formula & symmetry & system & method & remark & result \\
\hline
Lu2Mo4O15 & P21/c & - & DFT-r2SCAN & - & D$_{calc}$ 5.00 g/cm³; energy above the convex hull of competing phases -2 meV per atom; cohesive energy (E$_{coh}$) 6.10 eV per atom \\
ordered Ge$_{0.5}$Si$_{0.5}$O$_{2}$ & P3$_{1}$21, no. 152 & - & r2SCANh & - & calculated E$_{gap}$ 6.31 eV \\
(120) orthorhombic N$_{2}$SnZn surface & Pna2$_{1}$, no. 33 & - & DFT-r2SCAN & - & surface formation energy 1.58 J/m^2 \\
B$_{3}$CoCr & Cmcm, no. 63 & - & DFT-r2SCAN & - & heat of formation -0.32 eV per atom \\
WC-type CrC & P-6m2 & - & DFT-r2SCAN & - & D$_{calc}$ 6.49 g/cm³; energy above the convex hull of competing phases 89 meV per atom; cohesive energy (E$_{coh}$) 5.47 eV per atom; DOS at the Fermi level 0.30 per eV per atom \\
(101) Pt$_{3}$Sc$_{2}$Si$_{5}$ surface & Ibam, no. 72 & - & the study of a molecule's splitting in DFT (r2SCAN, on a path from the gas that only a learned potential relaxed) & on (101) & r2SCAN activation energy for H$_{2}$S dissociation from the gas phase 0.00 eV \\
Be$_{8}$Sb$_{15}$Si$_{8}$Sn & C2, no. 5 & - & DFT-PBEsol & - & volume per atom 24.1 A^3/atom \\
ErNiAl & P-62m & - & DFT-r2SCAN & - & D$_{calc}$ 8.02 g/cm³; energy above the convex hull of competing phases 8 meV per atom; DOS at the Fermi level 0.73 per eV per atom \\
(111) MnNb surface & Pm$\bar{3}$m, no. 221 & without spin polarization & DFT-r2SCAN & - & surface formation energy 3.27 J/m^2 \\
rock-salt CNb & - & O at infinite dilution & DFT-r2SCAN & - & C-site substitutional solution enthalpy of O -3.20 eV; solution energy of O on the C site at saturation 0.35 eV; relaxation volume of O on the C site 0.8 Å^3 \\
(10$\bar{1}$2) AlFe$_{3}$Zr$_{2}$ surface & P6$_{3}$/mmc, no. 194 & - & DFT-r2SCAN & - & workfunction 3.62 eV \\
CK$_{2}$LuO$_{7}$P & P2$_{1}$/m, no. 11 & - & DFT-r2SCAN & - & volume per atom 16.4 A^3/atom \\
(331) Cr$_{2}$W surface & Fd$\bar{3}$m, no. 227 & without spin polarization & DFT-r2SCAN & - & surface formation energy 3.55 J/m^2 \\
(210) Mo$_{24}$W$_{7}$Zn surface & Fm$\bar{3}$m, no. 225 & - & DFT-r2SCAN & - & surface formation energy 3.37 J/m^2 \\
Sc3GeC & Pm-3m & (310) surface & DFT-r2SCAN & - & workfunction 3.08 eV \\
AgAlS$_{4}$Sn & P4$_{1}$22, no. 91 & - & DFT-r2SCAN & - & volume per atom 20.7 A^3/atom \\
ordered Zr$_{1.75}$Ti$_{0.25}$MoO$_{12}$P$_{2}$ & P1, no. 1 & - & DFT-HSE06 & - & heat of formation -2.74 eV per atom \\
(110) ScW$_{2}$ surface & Fd$\bar{3}$m, no. 227 & - & DFT-r2SCAN & - & surface formation energy 2.61 J/m^2 \\
(121) AgNa$_{3}$O$_{2}$ surface & Ibam, no. 72 & - & the study of adsorption in HSE06+D4 (starting from r2SCAN's structures) & - & E$_{ads}$ of OH (HSE06+D4) 0.30 eV \\
(010) Ni$_{8}$PSi$_{2}$ surface & C2/m, no. 12 & without spin polarization & DFT-r2SCAN & - & surface formation energy 2.04 J/m^2 \\
Pt$_{2}$RbS$_{3}$ & R$\bar{3}$m, no. 166 & - & DD-r2SCANH with spin-orbit coupling & - & DD-r2SCANH minimum direct gap minus fundamental gap 0.00 eV \\
(107) Fe$_{3}$Ni$_{4}$ surface & I4/mmm, no. 139 & - & DFT-r2SCAN & - & surface formation energy 2.28 J/m^2 \\
Li3Rh2In3 & R3m & - & r2SCAN, with faces that PET-OMat relaxed and DFT didn't & - & formation energy ΔE$_{f}$ of a 5 nm nanocrystal, based on slabs optimized with a machine-learning force field alone -0.358 eV per atom \\
(10$\bar{1}$0) NiAs-type ScTe surface & P6$_{3}$/mmc, no. 194 & - & DFT-r2SCAN & - & workfunction 3.72 eV \\